r2SCAN predicts that an In atom (bonded to 5 O; 2.18 Å from the defect) at an O vacancy (charge +2; the missing O was bonded to 1 In and 2 Ga; nearest metals Ga at 2.2 Å, In at 2.2 Å, Ga at 2.8 Å, Zn at 3.0 Å and In at 3.1 Å) in a-InGaZnO (In:Ga:Zn = 2:3:1) (remark: not checked against measurements; a learned potential made the glass; without the cell's charged background, about 0.2 eV higher per unit of positive charge; with the core hole its sign may differ) has an initial-state In 1s core-level binding energy shift relative to the In average in the defect-free film of 0.34 eV and an initial-state In 1s core-level shift (CLS) from the same atom's binding energy in the pristine structure of 0.18 eV.

transition-state theory with Eckart tunneling on r2SCAN-D4//ωB97X-D3(BJ) gives MoF5 + SiH2I2 → MoF4I + SiH2FI (gas-phase ligand exchange) (remark: not checked against measurements) a log10(k_∞/cm³ molecule⁻¹ s⁻¹) at 100 °C of -16.9, a log10(k_∞/cm³ molecule⁻¹ s⁻¹) at 200 °C of -16.6, a log10(k_∞/cm³ molecule⁻¹ s⁻¹) at 300 °C of -16.4 and a log10(k_∞/cm³ molecule⁻¹ s⁻¹) at 400 °C of -16.2.